Calculated properties

When a neutral Li interstitial in SrPdPO5 (space group C2/c) (32-atom cell) is calculated with DFT (r2SCAN), the density of states within about 0.4 eV of the Fermi energy is 0.197 states/eV per atom. When the (010) surface plane of ordered Mg₀.₅Hg₀.₅S (space group #8) (8.2 Å film) is calculated with DFT (PBEsol), the surface energy is 0.42 J m⁻². When Al₃NiNb₂ (space group #194) is calculated with DFT (PBEsol), the lowest zone-centre optic mode frequency (negative when imaginary) is 134.0 cm⁻¹. We ran r²SCAN+SOC on the (110) surface plane of Cu₃Ag₂Pt (space group #47) (6.6 Å film) and found that its electron work function is 4.79 eV.